{"compound": "clean RuAl(110)", "system": "ordered monolayer of the phosphonic acid C8H19O3P (R-PO(OH)2 → RPO3H* + ½ H2, R = octyl), 3.19 molecules/nm², 2 per cell", "method": "rev-vdW-DF2", "remark": "this kind of calculation missed its lab check; r2SCAN+rVV10's magnetism here may be an artefact", "molecular layer thickness, taken as the vertical distance from the uncoated surface's top atom to the layer's top atom, H not counted [Å]": 8.6}
{"compound": "Si(111):H (1 H per topmost Si)", "system": "ordered monolayer of the alkene C9H10 (Si-H* + R-CH=CH2 → Si-CH2CH2R*, R = benzyl), 3.91 molecules/nm², 2 per cell", "method": "rev-vdW-DF2", "remark": "this kind of calculation missed its lab check", "molecular layer thickness, taken as the vertical distance from the uncoated surface's top atom to the layer's top atom, H not counted [Å]": 7.3}
{"compound": "bare Co(0001)", "system": "ordered monolayer of the alcohol C10H5F17O (R-OH → RO* + ½ H2, R = 1H,1H,2H,2H-perfluorodecyl), 3.81 molecules per nm², 2 per cell", "method": "rev-vdW-DF2", "remark": "this kind of calculation missed its lab check", "molecular layer thickness, taken as the vertical distance from the uncoated surface's top atom to the layer's top atom, H not counted [Å]": 14.3}
{"compound": "bare Al(111) surface", "system": "ordered monolayer of the carboxylic acid C12H24O2 (R-COOH → RCOO* + ½ H2, R = undecyl), 3.63 molecules/nm², 1 per cell", "method": "rev-vdW-DF2", "remark": "this kind of calculation missed its lab check", "molecular layer thickness, taken as the vertical distance from the uncoated surface's top atom to the layer's top atom, H not counted [Å]": 12.3}